ScYB2O6 (space group R-3), +3% (0001) biaxial strain, out-of-plane dimension fixed; PBE; me* 1.91 m_e
Sn3ZrS7Se (space group P3m1); PBE+D3(BJ); me* 0.48 m_e
CdInGaSe4 (space group I-4), -1.5% biaxial strain in the (110) plane; GLLB-SC; me* 0.15 m_e
indium aluminum nitride (InAlN2) (space group P3m1); RPBE+D3; me* 0.16 m_e
ScLaBiFeO6 (space group R3); PBE (remark: doubtful); me* 2.94 m_e
calcium lanthanum scandium oxide (CaLaScO4) (space group I4mm); PBEsol; me* 0.69 m_e
Mg3ZnS2Se2 (space group I4/mmm), +0.75% uniaxial strain along [100]; r2SCAN; me* 0.27 m_e
barium lead tin oxide (Ba2PbSn3O9) (space group P4/mmm), +3% strain along the [100] axis, no transverse cell relaxation; PBEsol; me* 0.17 m_e
gallium indium aluminum nitride (Ga3InAlN5) (space group Cm); PBEsol; me* 0.26 m_e
theta-Al2O3 (space group C2/m), +2% biaxial strain in the (001) plane; revPBE+D3(BJ); me* 0.37 m_e
Li2H2SeO5 (space group P21), -2.4% axial strain in the [001] direction; PBEsol; me* 0.76 m_e
NbTa3N4O4 (space group Cm); PBEsol (remark: doubtful); me* 0.90 m_e